Crystal; Method; Remark; Formation energy [eV per atom]
amorphous Al/Ta-doped SiO2 (11 cation % Al and 11 cation % Ta); r2SCAN; a learned potential made the glass; -2.926
Ge0.13Si0.12Se0.75 glass; r²SCAN+D3; a learned potential made the glass; -0.204
SiYScOxNy glass (Si:Y:Sc = 53:37:10, O:N = 85:15); r2SCAN; a learned potential made the glass; -3.026
amorphous Sr49Si43La8 oxide; r2SCAN; a learned potential made the glass; -3.210
Ge0.3Si0.06Se0.64 glass; r²SCAN+D3; a learned potential made the glass; -0.228
Ge0.34Se0.66 glass; r²SCAN+D3; a learned potential made the glass; -0.182
amorphous Ge22Sb15Te63; r²SCAN+D3; a learned potential made the glass; 0.025